Ba2Sr2P2O(100) slab (#139), 4.8 Å thick film / SG4 / electron affinity: 1.33 eV
MgCd2Zn4O7 (#8), neutral O monovacancy (V(O)) (site 5 of 7), vs. pure elements, 42 atoms/cell / r2SCAN / defect formation energy: 4.03 eV
TaPt2Pd(001) slab (#59), 14.5 Å thick film / OFR2 / density of states within about 0.2 eV of the Fermi level: 0.469 states/eV per atom
WIr3Co2, (110) slab, about 8 Å thick, orientation given in the ordered crystal's axes, with copper in place of the outermost cobalt / HSE06 / net moment: 0.56 μB per atom
U2Co2Al(100) slab (#127), 10.5 Å thick film / PBEsol / computed band gap: 0.00 eV
SrAuAg2 (#160) / PBEsol / lowest optical phonon at the zone centre (negative if imaginary): 50.29 cm⁻¹
Hf11WO3 (#1), dopants close together / PET-MAD-S 1.6 (machine-learned potential) (remark: doubtful: the cells may differ in a second way, such as a distortion that only some of them made, so their differences needn't come from the stated change) / interaction energy of the pair (negative for attraction): -0.490 eV
Ca2Al2SiGeO8F2 (#5) / PBEsol / hole mass (harmonic mean over directions): 2.511 m_e / shear modulus (Hill average): 67.99 GPa / Young's modulus (Hill average): 172.3 GPa / highest zone-centre vibration of the computed cell: 914.2 cm⁻¹ / energy of mixing from CaAlSiO4F and CaAlGeO4F in the C2/c structure: 3.363 meV/atom / Poisson's ratio (Hill average): 0.267
Ba2Rh5Ge4 (#69), neutral antisite Rh on the Ge sublattice (Rh(Ge)), vs. pure elements, 33 atoms/cell / revTPSS (remark: doubtful: it includes the strain energy of another functional's geometry) / defect formation energy: 2.38 eV
YRhIn(10-10) slab (#189), 12.8 Å thick film / PBEsol / surface energy: 1.41 J/m²
disilicon carbide (Si2C) (#119) / r2SCAN / density of states within about 0.4 eV of the Fermi level: 0.112 states/eV per atom
PtAl3 (#62) / mBEEF (remark: doubtful: it includes the strain energy of another functional's geometry) / energy of formation: -0.79 eV per atom
MgInBr3(010) slab (#62), 5.9 Å thick film / HSEsol / electron affinity: 2.68 eV
RbTeF6, (11-20) slab, about 8 Å thick, orientation given in the ordered crystal's axes, with bromine in place of the outermost fluorine / r2SCAN / density of states within about 0.2 eV of the Fermi level: 0.128 states/eV per atom
HfVO4(001) slab (#14), 9.7 Å thick film / PBEsol / work function: 5.19 eV
HfZr4Ag(110) slab (#123), 6.6 Å thick film / HISS / computed band gap: 0.00 eV